Calculations on the (110) surface plane of Zr3Fe2Ir in No. 123 (6.8-Å-thick slab) with r²SCAN yield a mean distance to the closest neighbouring atom of 2.735 angstrom, a height difference between the highest and lowest nuclei in the film of 4.774 angstrom and a separation of the closest pair of atoms of 2.670 angstrom.
With PBEsol, we obtain for ordered Ta2.5Nb0.5Cd2 in No. 65 a mean density of states in a window of roughly ±0.4 eV centred on EF of 0.545 states/eV per atom and a formation energy referenced to the I4/mmm phases of Ta3Cd2 and Nb3Cd2 of 1.468 meV atom⁻¹.
With r²SCAN, we obtain for the neutral Zr vacancy in Zr2MoCu in No. 225 (32-site supercell) a mean density of states in a window of roughly ±0.4 eV centred on EF of 0.718 states/eV per atom.
With LDA, we obtain for the (100) surface of Pb4S3Se in P21/m (7.9 Å film) (remark: doubtful: it includes the strain energy of another functional's geometry) a γ_surf of 0.51 J/m^2.